Calculated properties

* CsRb$_2$K$_3$F$_6$ [C2/m, monoclinic]: DFT-HSE06 calculated E$_{gap}$ 7.68 eV
* Nb$_3$Rh$_2$Ir$_3$ [Pmmm, orthorhombic]: DFT-r2SCAN DOS at the Fermi level (SOC included) 0.76 per eV per atom, cohesion energy calculated with SO coupling 6.66 eV atom⁻¹
* Sc$_4$PdPt$_2$ [R$\bar{3}$m, rhombohedral]: DFT-r2SCAN Sc 3d contribution to N(E$_F$) in states per eV per Sc atom 0.53, Pd 4d contribution to N(E$_F$) in states per eV per Pd atom 0.23, Pt 5d contribution to N(E$_F$) in states per eV per Pt atom 0.099
* BaCu10P4 [C2/m]: DFT-r2SCAN ⟨V$_{Bader}$⟩(Ba) 23.1 Å^3, ⟨V$_{Bader}$⟩(Cu) 12.1 Å^3, ⟨V$_{Bader}$⟩(P) 17.5 Å^3
* PdPtZn [Pm, monoclinic]: DFT-r2SCAN atomic volume 14.4 Å³/atom
* Ag$_3$Ni$_3$PdO$_8$ [C2/m, monoclinic]: r²SCAN+U Ag 4d contribution to N(E$_F$) in states per eV per Ag atom 0.10, Ni 3d contribution to N(E$_F$) in states per eV per Ni atom 0.20, Pd 4d contribution to N(E$_F$) in states per eV per Pd atom 0.032, O 2p contribution to N(E$_F$) in states per eV per O atom 0.15
* Bi$_2$O$_3$(SeO$_4$) [P1, triclinic]: DFT-r2SCAN electron effective mass 9.00 m_0
* NiPa$_4$O$_{10}$ [P$\bar{1}$, triclinic]: r²SCAN+U atomic volume 12.9 Å³/atom
* CrV5O12 [C2]: DFT-HSE06 calculated E$_{gap}$ 2.11 eV
* La₂AuTe [Cmcm, orthorhombic]: r²SCAN+rVV10 real part of the dielectric constant at a wavelength of 633 nm -0.55, optical dielectric constant (imaginary part, 633 nm) 6.8
* Sc$_6$Ni$_2$In [Immm, orthorhombic]: DFT-r2SCAN Sc 3d contribution to N(E$_F$) in states per eV per Sc atom 1.01, Ni 3d contribution to N(E$_F$) in states per eV per Ni atom 0.33, In 5s contribution to N(E$_F$) in states per eV per In atom 0.012, In 5p contribution to N(E$_F$) in states per eV per In atom 0.20
* Ba3Bi2ScO9 [P-3m1]: DFT-r2SCAN Ba 5d contribution to N(E$_F$) in states per eV per Ba atom 0.001, Bi 6s contribution to N(E$_F$) in states per eV per Bi atom 0.28, Bi 6p contribution to N(E$_F$) in states per eV per Bi atom 0.037, Sc 3d contribution to N(E$_F$) in states per eV per Sc atom 0.14, O 2p contribution to N(E$_F$) in states per eV per O atom 0.13
* Sc$_4$BSeS$_2$ [I$\bar{4}$m2, tetragonal]: DFT-r2SCAN imaginary part of the dielectric constant due to interband transitions at 0.5 eV 11, imaginary part of the dielectric constant due to interband transitions at 0.75 eV 6.5, imaginary part of the dielectric constant due to interband transitions at 1 eV 11, imaginary part of the dielectric constant due to interband transitions at 1.25 eV 15, imaginary part of the dielectric constant due to interband transitions at 1.5 eV 12, imaginary part of the dielectric constant due to interband transitions at 2 eV 8.2
* La2CuAu [Pmn21]: DFT-r2SCAN single-crystal elastic constant C11 89.5 GPa, single-crystal elastic constant C12 45.7 GPa, single-crystal elastic constant C13 49.4 GPa, single-crystal elastic constant C22 80.6 GPa, single-crystal elastic constant C23 56.9 GPa, single-crystal elastic constant C33 90.6 GPa
* Y$_6$PtAs$_2$Te$_3$ [C2/m, monoclinic]: r²SCAN+rVV10 R(450 nm) 33 %, R(550 nm) 27 %, R(633 nm) 24 %, R(650 nm) 24 %
* Cs$_3$Bi$_3$NpSe$_8$ [R$\bar{3}$m, rhombohedral]: r²SCAN+rVV10 convex hull distance ΔE$_{hull}$ 0.0 meV per atom, crystal binding energy relative to isolated atoms 3.51 eV atom⁻¹, ρ 5.96 g/cm^3, heat of formation with spin-orbit effects included -1.009 eV atom⁻¹
* ScPd2Au8 [C2/m]: DFT-r2SCAN d$_{NN}$(Au–Au) 2.84 Å, Pd–Au nearest-neighbor distance 2.85 Å, Sc–Au nearest-neighbor distance 2.89 Å
* SrPdPtBi$_2$ [P2$_1$/m, monoclinic]: r²SCAN+rVV10 average QTAIM charge of Sr 1.44 e, average QTAIM charge of Pd -0.72 e, average QTAIM charge of Pt -0.95 e, average QTAIM charge of Bi 0.12 e
* CaAgZn$_3$ [I4mm, tetragonal]: DFT-r2SCAN R(450 nm) 78 %, R(550 nm) 84 %, R(633 nm) 81 %, R(650 nm) 81 %
* Zr2AuIn [P4/mmm]: DFT-r2SCAN calculated E$_{gap}$ with SO coupling 0.00 eV
* CuAu$_8$Sn$_2$ [Immm, orthorhombic]: DFT-r2SCAN unscreened Drude plasma energy 6.05 eV, minimum Drude plasma frequency over polarization directions 4.95 eV, quasi-static Q$_{LSPR}$ (−ε$_1$/ε$_2$) at 633 nm 0.99, solar absorptance α$_s$ (opaque) 25 %, T$_{lum}$ (film thickness 10 nm) 26 %, width of the hyperbolic region 0.00 eV
* SrNiRhSb2 [P4/nmm]: DFT-r2SCAN Ni–Sb nearest-neighbor distance 2.55 Å, Rh–Sb nearest-neighbor distance 2.66 Å, Sr–Sb nearest-neighbor distance 3.41 Å
* Rb$_2$Tl$_3$NpS$_6$ [C2/m, monoclinic]: r²SCAN+rVV10 shifted to the HSE06 gap calculated offset of the absorption onset above the band gap 0.41 eV, photon energy at which the direct absorption coefficient reaches 10 μm⁻¹ 2.27 eV, linear absorption coefficient (direct transitions, 589 nm) 0.50 per μm, theoretical maximum power conversion efficiency of a 0.5 μm thick solar cell from direct absorption 17.4 %
* La$_5$ZnGa$_2$ [I4/mcm, tetragonal]: DFT-r2SCAN La 5d contribution to N(E$_F$) in states per eV per La atom 1.03, La 4f contribution to N(E$_F$) in states per eV per La atom 0.10, Zn 3d contribution to N(E$_F$) in states per eV per Zn atom 0.013, Ga 4s contribution to N(E$_F$) in states per eV per Ga atom 0.029, Ga 4p contribution to N(E$_F$) in states per eV per Ga atom 0.40